First-principles data

Within DFT (PBEsol), GaNbO4 (C2/m) (+4.5% biaxial strain in the (010) plane, other dimensions held) (remark: without LO-TO splitting) is found to have a highest Γ-point phonon frequency of 818 cm^-1.
Ga₃BP₄ (R3m) was studied in PET-OMat-S (machine-learned potential), where its ΔEf equals -0.24 eV/atom.
Hg4BeS4Te (Imm2) was studied in optB86b-vdW, where its DOS near EF (about ±0.2 eV) equals 0.097 states/eV per atom.
Mg4TeSe3 (P-43m) was studied in DFT-LDA, where its electron effective mass equals 0.21 m_0.
Within PET-OMAD-S+D3(BJ) (machine-learned potential), BiSbS₂Te (P2/m) is found to have a bulk modulus B of 45 GPa.
1T-TiS2 (P-3m1) (+3.38% shear strain between [11-20] and [1-100]) was studied in rVV10, where its lowest optical phonon frequency at Γ (imaginary shown as negative) equals 104.2 cm^-1.
Nb₄Mo₃Pt (Pmmm) was studied in DFT-LDA, where its DOS near EF (about ±0.2 eV) equals 0.739 states/eV per atom.
Within HSEsol, TiWPtAl3 (Amm2) is found to have a theoretical electronic band gap of 0.00 eV.
Within HSE06 hybrid DFT, Lu4InGaN6 (P2/m) is found to have an average volume per atom of 12.6 A^3/atom.
Within HSE06 hybrid DFT, Mn4SSe3 (Cm) (remark: not the ground state) is found to have a maximum atom-resolved spin moment of 4.601 μ_B.
TaMn₄Pt (F4̄3m) was studied in PET-OMat-S (machine-learned potential), where its Hill shear modulus equals 99.06 GPa, its modulus of elasticity (Hill average) equals 257.9 GPa, its C11 equals 344.9 GPa, its C12 equals 152.7 GPa, its C44 equals 101.1 GPa and its Poisson's ratio (Hill) equals 0.302.
Within DFT (PBEsol), MgCu₂SnTe₃Se (Cm) is found to have a ΔEf of -0.31 eV/atom.
Pt2Mo-type VNi2 (Immm) (-2.4% biaxial strain in the (001) plane) was studied in DFT (PBEsol) (remark: without LO-TO splitting), where its highest Γ-point phonon frequency equals 300 cm^-1.
Hf₂IrRh (Fm3̄m) (using the Y₂IrRh cell parameters) was studied in HSE06 hybrid DFT, where its theoretical electronic band gap equals 0.00 eV.
LaZrCo₂Ge₂ (P3̄m1) was studied in r2SCAN meta-GGA, where its ΔEf equals -0.62 eV/atom.
Sr2C3 (Pnnm) was studied in r2SCAN meta-GGA (remark: doubtful), where its electron effective mass equals 0.58 m_0.